First-principles data

V8Mn2Fe intermetallic (C2/m)
functional: r²SCAN
cell volume per atom: 12.5 A^3/atom